* W2VTe4Se2 (P3m1): rVV10 volume 25.4 Å3/atom
* LN-type O₃TiZn, under +2.25% shear between [0001] and [11̄00]: vdW-DF calculated Eg 3.01 eV; vs lab value: unstrained O3TiZn (R-3): band gap 3.1 eV
* orthorhombic CN₂Nb₂W₂ (No. 44), constrained to the Nb₂Cr₂CN₂ lattice: r²SCAN+rVV10 D(E) averaged from about 0.2 eV below to about 0.2 eV above EF 0.317 states/eV per atom
* rhombohedral BaPb₃ (No. 166), +1.5% uniaxial strain parallel to [0001]: r²SCAN lattice parameter along the a axis 7.364 Å, lattice parameter c 26.50 Å, density 9.115 g cm⁻³, average nearest-neighbor distance 3.382 Å, shortest Ba–neighbor distance in the first coordination shell 3.682 Å, d_max from Ba to its first coordination shell 3.784 Å; vs lab value: unstrained BaPb3 (Mg3In type, R-3m): density 9.62 g/cm³ (single crystal, X-ray density, single-crystal X-ray diffraction); unstrained BaPb3 (hR9, R-3m): a = 7.287, c = 25.77 Å
* orthorhombic Al₂CoCrPt₂Ti₂ (No. 22): PET-OMat-S (machine-learned potential) E_f -0.65 eV/atom
* CaCu6As2 (P4/mmm), +1.12% shear strain between [110] and [001]: r²SCAN D(E) averaged from about 0.2 eV below to about 0.2 eV above EF 0.299 states/eV per atom
* trigonal MgPb₃S₆Sn₂ (No. 156), biaxially strained by -0.5% in the (0001) plane: PBE0 calculated direct gap Eg,dir 1.024 eV
* rhombohedral BiCZr₆ (No. 148), constrained to the Zr₆CSb lattice: r²SCAN bulk modulus B 117 GPa
* WMoO6 (R3m), -1% biaxial strain in the (0001) plane: HSE06 volume 13.8 Å3/atom
* cubic Ba₂MoNbO₆ (No. 225): r²SCAN (remark: not the ground state; doubtful) lowest q = 0 optical phonon frequency ν_opt (minus sign if imaginary) 116.4 cm⁻¹
* B19 MoRh: r²SCAN lattice parameter along the a axis 4.408 Å, cell parameter along the b axis 2.738 Å, lattice parameter c 4.816 Å, density 11.36 g cm⁻³, average nearest-neighbor distance 2.700 Å, shortest Mo–neighbor distance in the first coordination shell 2.700 Å
* cubic Ag₂PbSn₃ (No. 224), constrained to the Cu₂Sn₃Pb lattice: LDA calculated Eg 0.00 eV
* monoclinic ordered LaFeSi₀.₅Ge₁.₅ (No. 6): r²SCAN volume 18.8 Å3/atom
* orthorhombic CdNi₂ (No. 62): HSE06 (remark: doubtful: the cell isn't fully relaxed) calculated Eg 0.00 eV
* Ge6TiTe8 (R-3): LDA hole conductivity effective mass (directional harmonic mean) 0.416 m_0
* tetragonal O₂W (No. 141): r²SCAN+rVV10 (remark: doubtful: it includes the strain energy of another functional's geometry) energy per atom referenced to the R3m structure 164.3 meV/atom
* hexagonal CsFeI₃ (No. 194), ferromagnetic (0001) sheets with alternating magnetization: PBEsol net magnetization 0.00 Bohr magnetons per atom
* monoclinic ordered Mg₀.₅Zn₀.₅S₀.₅Se₀.₅ (No. 10): SOGGA11 volume 18.1 Å3/atom
* rhombohedral Br₆PdSr (No. 148), +2% uniaxial deformation along [11̄00], cell otherwise fixed: DD-r²SCANH calculated Eg 2.10 eV
* orthorhombic ordered Ti₀.₇₅Zr₀.₂₅C (No. 65): r²SCAN E_f -0.99 eV/atom
* hexagonal Ag₃Ni (No. 194): SevenNet-l3i5 (machine-learned potential) elastic tensor component C44 34.70 GPa, Hill-averaged Poisson ratio 0.353, longitudinal sound speed in the polycrystalline material 4.269 km s⁻¹, speed of sound (shear waves, polycrystal) 2.035 km s⁻¹, elastic Debye temperature θD 268.9 K
* cubic MnRh₇ (No. 225): r²SCAN net magnetization 0.00 Bohr magnetons per atom
* trigonal Au₂S₂Sr (No. 164): MS0 volume 23.6 Å3/atom
* monoclinic Hf₃Ni₂P₄Pd₂ (No. 6): r²SCAN mean first-shell distance at the Hf site 2.901 Å
* tetragonal C₄H₈I₄Sn (No. 114), P = 4.5 GPa: rVV10 calculated direct gap Eg,dir 2.571 eV
* ZrPd3Ge2Si2 (Pm), on the lattice of ZrCo3Ge2Si2: HSE06 calculated Eg 0.00 eV
* monoclinic Co₃Mo₅Ni₂ (No. 8), P = 10 GPa: r²SCAN D(E) averaged from about 0.2 eV below to about 0.2 eV above EF 1.048 states/eV per atom
* monoclinic Hf₂La₂O₇ (No. 12): CHGNet 0.3.0 (machine-learned potential) GH 24.01 GPa, Hill-averaged Young's modulus 66.68 GPa, Hill-averaged Poisson ratio 0.389, longitudinal sound speed in the polycrystalline material 4.625 km s⁻¹, speed of sound (shear waves, polycrystal) 1.974 km s⁻¹, elastic Debye temperature θD 252.1 K
* tetragonal CCa₆Mg₂N (No. 123), P = 0.5 GPa: PBEsol calculated Eg 0.00 eV
* NbCoGe (Pnma), on the lattice of MnCoGe: N12 D(E) averaged from about 0.4 eV below to about 0.4 eV above EF 0.674 states/eV per atom
* Nb3GeO6 (P6322): MACE-MPA-0 (machine-learned potential) GH 36.81 GPa, Hill-averaged Young's modulus 103.1 GPa, elastic tensor component C11 348.8 GPa, elastic tensor component C12 191.1 GPa, elastic tensor component C13 76.04 GPa, elastic tensor component C33 244.1 GPa
* tetragonal Co₅P₂Y₂ (No. 123): HSE06 (remark: doubtful: it relaxed to a cell whose proportions differ from the given one's by over 8%) volume 15.3 Å3/atom